Calculated properties

When VPtGa (I4mm) is calculated with GGA-PBEsol, the density of states within about 0.4 eV of the Fermi energy is 0.780 states/eV per atom. When Ta3NbV2C6 (P4mm) is calculated with r2SCAN+SOC, the density of states within about 0.4 eV of the Fermi energy is 0.439 states/eV per atom. When the point defect Ca_i⁰ in CaIn2SnTe4 (No. 10) (32-atom supercell) is calculated with r²SCAN, the density of states within about 0.4 eV of the Fermi energy is 0.345 states/eV per atom. We ran HSE on a neutral B interstitial in Pt2NiCu9 (Cmmm) (24-atom cell) and found that its density of states within about 0.4 eV of the Fermi energy is 0.190 states/eV per atom. When a neutral Ge vacancy (site 2 of 7) in Ge13C (I-4m2) (28-atom cell) is calculated with rev-vdW-DF2, the density of states within about 0.4 eV of the Fermi energy is 0.186 states/eV per atom. When the point defect V_Nb⁰ (site 3 of 3) in TiNb2N3 (No. 187) (48-atom supercell) is calculated with r2SCAN+rVV10, the density of states within about 0.4 eV of the Fermi energy is 0.354 states/eV per atom. When Mn substituting for Cu in Co4NiCu (P-6) (1 in 6) is calculated with GGA-PBEsol, the density of states within about 0.4 eV of the Fermi energy is 1.057 states/eV per atom, the spin polarisation of the electronic states near the Fermi level is -56.74 % and the maximum atom-resolved spin moment is 2.654 Bohr magnetons. When Mg4Au3Bi (No. 166) is calculated with HSEsol, the density of states within about 0.4 eV of the Fermi energy is 0.242 states/eV per atom.